We ran binary-encounter-Bethe (BEB) theory on Hartree-Fock orbitals with an ωB97M-V threshold on gaseous WCl5(NiPr2) (name: pentachloro(diisopropylamido)tungsten) (remark: not checked against measurements) and found that its maximum total EI cross section is 35.6 Å² and its energy of the electron-impact ionisation cross-section maximum is 76 eV. When an O atom (bonded to 2 Ga and 1 Zn; 3.80 Å from the defect) at interstitial H (charge -1; as a hydroxyl; nearest metals Zn at 2.4 Å, Zn at 2.6 Å, Zn at 2.6 Å, Zn at 2.6 Å and Zn at 2.7 Å) in amorphous ternary oxide containing gallium and zinc in a mole ratio of 1 to 2 is calculated with r2SCAN (remark: such values missed their lab check; a learned potential made the glass; metals trap two of the electrons, and in HSE06 such forms are almost never as stable as charge +1; includes a lasting rearrangement of the glass), the ¹⁷O quadrupolar coupling constant C_Q is 4.69 MHz and the EFG asymmetry parameter η is 0.68. When an ordered monolayer of the phosphonic acid C12H27O3P (R-PO(OH)2 → RPO3H* + H*, R = dodecyl, H* on a surface anion) on unmodified ZrO2(001) in the monoclinic phase (3.73 molecules per nm², 1 per cell) is calculated with rev-vdW-DF2 (remark: includes a rearrangement of the surface), the gauche defect count of the molecular tails is 0 per cell, the avg. no. of bonds to substrate is 3 per molecule and the mean bond length between adsorbate O and surface Zr is 2.32 angstrom. When V_O near the a-Al2O3/1L-MoS2 interface (3.8 Å into the amorphous Al2O3 from interface 2, at a site bonded to 3 Al) is calculated with HISS (remark: one site in one model; shallow levels aren't counted; a nearby site is lower; a lower state of another sort isn't counted; a lower structure may be missing), the energetically favoured defect charge q throughout the energy gap of single-layer MoS2 is 2 e. We ran r2SCAN on vacancy-assisted antimony migration in Nb2N [No. 162] (on Nb's site, paired with a vacancy of Nb) and found that its net atomic charge of Sb from Bader analysis, lowest-energy state is -0.81 e, its magnetic moment of Sb in the lowest-energy state is 0 μB, its defect relaxation volume in the ground state is 3.5 Å³, its shortest Sb–Nb interatomic distance in the most stable configuration is 2.65 angstrom and its shortest Sb–N interatomic distance in the most stable configuration is 3.17 angstrom. When N(CH3)2-precovered (2.9 nm⁻²), Al-terminated Al3Ta(110) with adsorbed Al(C2H5)3 (1.4 nm² cell) is calculated with optB88-vdW//rev-vdW-DF2 (remark: the same calculation in rev-vdW-DF2 missed its lab check on clean surfaces; it may split as it lands), the E_ads (negative if bound) is -0.85 eV. We ran rev-vdW-DF2 on the band of the torsion of OH bonded to Ga (mixed with the Ga-O stretch of O bonded to two Ga and two Zn; one mode per cell) at the reacting site before the step O-H* + O-ZnEt* → (O)2Zn* + C2H6 (earlier: ZnEt2 binds at O-H and loses Et as C2H6) on amorphous InGaZnO4 with 6.9 OH per nm² (1.2 nm² cell) (remark: such values missed their lab check in r2SCAN+rVV10; one small patch, and a learned potential made the glass) and found that its harmonic vibrational frequency is 277 cm^-1. When the reaction Si3H8* → SiH3SiHSiH3* + H* on Si-terminated tetragonal MoSi2(112) precovered with 2.4 (CH3)3CN per nm² (1.65 nm² cell) is calculated with optB88-vdW//rev-vdW-DF2 (remark: the same calculation in rev-vdW-DF2 missed its lab check on clean surfaces' barriers; the barrier may be too low, as DFT didn't follow the whole path), the activation energy (E_a) relative to the adsorbed reactant state is 0.81 eV and the transition-state energy relative to the gas-phase reactant is 0.25 eV. We ran ωB97M-V/SMD//B3LYP-D4 on Si–Si bond cleavage in the SiGe cluster model SiF3-Si(SiH3)2GeH3 by F⁻ in aqueous solution (3 further explicit waters, etchant at 1 mol/L, associative path) (remark: this method missed its lab check; the change with temperature is unreliable; the vibrations don't confirm a saddle) and found that its Gibbs free energy barrier at 80 °C (largest rise from the reactants or any preceding minimum) is 42.8 kJ/mol and its common logarithm of the transition-state theory (TST) rate per bond per second in 1 molar etchant at 80 °C is 6.5. When the second intermediate for oxidative attack of aqueous Br2 on the Ga-N bond of the GaN model cluster GaCl2(H2O)-NH2 (3 further explicit waters, etchant at 1 mol/L, multistep oxidation; at this point: with the bond whole and no new group other than water on the metal after the oxidant has split) is calculated with ωB97M-V/SMD//B3LYP-D4, the Wiberg bond index (WBI) for the Ga-N bond to the departing group is 0.37, the IAO charge on the central Ga atom is 1.02 e and the charge of the departing N atom in the intrinsic atomic orbital basis is -0.66 e. We ran HSE06 ΔSCF on r2SCAN geometries on an O atom (neighbours Zn at 1.91 Å (which has 4 O), Zn at 1.92 Å (4 O), Zn at 1.92 Å (4 O), Zn at 2.41 Å (4 O); 2.79 Å from the defect) at interstitial H (charge -1; as H on metal; nearest metals Zn at 1.6 Å, Zn at 1.6 Å, Zn at 2.8 Å, Zn at 2.9 Å and Zn at 3.2 Å) in amorphous ternary oxide containing gallium and zinc in a mole ratio of 1 to 5 (remark: not checked against measurements; a learned potential made the glass; usually not the lowest form at this charge; includes a lasting rearrangement of the glass; without the cell's charged background, about 0.2 eV higher per unit of positive charge) and found that its O 1s BE shift vs. mean O BE of the defect-free film is -0.61 eV. When the gas-phase dissociation VO(OEt)3 → V(OEt)3 + O is calculated with PBE0-D3(BJ)//ωB97X-D3(BJ) (remark: not checked against measurements), the bond dissociation energy (BDE) at 0 K is 5.91 eV. When the short-circuited TiN(111)/Pca2_1-Hf0.5Zr0.5O2(001)/TiN(111) heterostructure with each electrode terminated by its Ti plane (8 cation planes thick, ordered alloy, rock-salt TiN strained to fit the film, abrupt single-domain model, polarization counted from cubic fluorite, with Al in place of the metal of the electrode's first plane at its top interface, polarized away from the top interface, at the interface that the polarization points toward) is calculated with r2SCAN+rVV10 (remark: not checked against measurements; the film became distorted at an interface; the film reconstructed here), the d(outermost film cations–first electrode plane) is 2.61 angstrom, the corrugation of the electrode plane nearest the film is 0.18 angstrom, the Bader charge per unit area of the electrode half nearer the interface is 5.62 e/nm², the mean Bader charge q_Bader of the film's outermost O is -1.42 e and the Δz_max of the film's O beyond its outermost cations is 1.56 angstrom. When interstitial O near the interface of Al2O3 on Al0.25Ga0.75N(0001) (4.8 Å into the Al0.25Ga0.75N from interface 1, the Ga face, (0001), of Al0.25Ga0.75N against Al2O3, bonded to 2 Al + 2 Ga at charge +2, bonded to 3 Al at charge -2) is calculated with r2SCAN (remark: one site in one model; a metastable level in HSE06; includes a wider rearrangement of the stack; the defect moves or rebonds away from this site; the same calculation in HSE06 missed its lab check), the (+2/+1) charge transition level above the VBM of Al0.25Ga0.75N is 0.91 eV, the (+1/0) charge transition level above the VBM of Al0.25Ga0.75N is 0.46 eV, the (0/-1) charge transition level above the VBM of Al0.25Ga0.75N is 2.86 eV and the (-1/-2) charge transition level above the VBM of Al0.25Ga0.75N is 2.11 eV. When a Pd_Al center in corundum (Al2O3) (charge -1, spin 1, about C3 symmetry, nucleus: O with 3 Al at 1.81 to 1.95 Å and 1 Pd at 2.18 Å, 2.18 Å from the atom with the most spin, mean of 6 alike) is calculated with DD-PBE0 on HSE06 geometries, the isotropic ¹⁷O HFCC is -32.6 MHz, the anisotropic ¹⁷O hyperfine coupling constant b (A∥ = a + 2b) is -8.77 MHz, the quadrupolar coupling constant χ of oxygen-17 is 2.20 MHz and the atomic spin population (Voronoi partitioning) is 0.092 electrons. We ran HSE06 ΔSCF on r2SCAN+rVV10 geometries on a Si atom (bonded to H and 3 N) of intact adsorbed SiH(NMe2)3 on fluorinated m-HfO2(-111) slab with 18.3 F atoms per nm² of surface (coverage 0.76 per nm²) (remark: not checked against measurements; the surface is metastable, as it has a lower form; a bond of the surface opens) and found that its Si 2p3/2 core-level shift with respect to Si with H and 3 N neighbors in free SiH(NMe2)3 is 3.10 eV.